First-principles data

1. ordered Cd₀.₂₅Zn₀.₇₅S₀.₂₅Te₀.₇₅ (Pm), V_S× defect (next to 2 Cd and 2 Zn), 32-atom supercell, referenced to the pure elements: r2SCAN+D3(BJ) formation energy E_f 3.59 eV
2. Mg₂Zn₅STe₆ (R3m), V_Te× defect (site 2 of 6), 42-atom supercell, referenced to the pure elements: r2SCAN+rVV10 (remark: doubtful: it includes the strain energy of another functional's geometry) formation energy E_f 3.14 eV
3. V₄CrCo (P4/mmm), Co_Cr× defect, 24-atom supercell, referenced to the pure elements: DFT (r2SCAN) formation energy E_f -0.17 eV
4. VZrCN (R3̄m), v_C× defect, 32-atom supercell, referenced to the pure elements: r2SCAN+SOC formation energy E_f 0.70 eV
5. Li₂SrSe₂ (P3̄m1), V_Sr× defect, 30-atom supercell, referenced to the pure elements: DFT-PBEsol (remark: doubtful) formation energy E_f 6.83 eV
6. La₉In₃C₂ (P3̄m1), Inᵢ× defect, 28-atom supercell, referenced to the pure elements: vdW-DF2 (remark: doubtful: it includes the strain energy of another functional's geometry) formation energy E_f 2.07 eV
7. Sc₄In₂AlN₇ (Imm2), V_N× defect (site 1 of 7), 28-atom supercell, referenced to the pure elements: hybrid DFT (HSE06) (remark: doubtful: it includes the strain energy of another functional's geometry) formation energy E_f 3.34 eV
8. WPO₄F (C2/c), V_F× defect, 28-atom supercell, referenced to the pure elements: hybrid DFT (HSE06) (remark: doubtful: it includes the strain energy of another functional's geometry) formation energy E_f 1.50 eV
9. HfIr₂Zn (Fm3̄m), V_Hf× defect, 32-atom supercell, referenced to the pure elements: DFT-PBEsol formation energy E_f 5.22 eV
10. Ru₃Te₈ (R3̄), Ru_Te× defect (3-fold site), supercell of 33 atoms, under ruthenium-rich conditions: vdW-DF3-opt2 (remark: doubtful: it includes the strain energy of another functional's geometry) formation energy E_f 2.86 eV
11. Mo4S7Te (Cm), neutral Mo vacancy (site 2 of 4), 24-atom cell, from the pure elements: HSE06+D3(BJ) (remark: doubtful: it includes the strain energy of another functional's geometry) formation energy E_f 6.04 eV
12. RhCo₆Ni₂Al₃ (Fmmm), Nᵢ× defect, 36-atom supercell, referenced to the pure elements: PET-OMat-S (machine-learned potential) (remark: doubtful: it relaxed to a cell whose proportions differ from the given one's by over 8%) formation energy E_f -0.11 eV
13. Sc3Ni4Ge4 (Immm), neutral Ni-on-Ge antisite (9-fold site), 33-atom cell, from the pure elements: r2SCAN+rVV10 formation energy E_f 1.81 eV
14. Pt₃Pd₃GeSi₂ (P3), V_Pt× defect, 27-atom supercell, referenced to the pure elements: hybrid DFT (HSE06) (remark: doubtful: it includes the strain energy of another functional's geometry) formation energy E_f 1.85 eV
15. KAuO2 (Cmcm), neutral K vacancy, 48-atom cell, from the pure elements: hybrid DFT (HSE06) (remark: doubtful: it includes the strain energy of another functional's geometry) formation energy E_f 4.47 eV
16. V₁₂AuGa₃ (Pmmm), v_Ga× defect (site 2 of 2), 32-atom supercell, referenced to the pure elements: PET-OMat-S (machine-learned potential) formation energy E_f 3.39 eV